Experimentally, unstrained Cu2HgGeS4 (high-temperature orthorhombic, Pmn21) has a band gap of 1.6 eV. At the revTPSS level, stannite Cu₂HgGeS₄ (biaxial ε∥ = +0.75%, (001) plane) (remark: doubtful: the gap is so narrow that the bands may be crossed or inverted) shows a calculated energy band gap of 0.06 eV.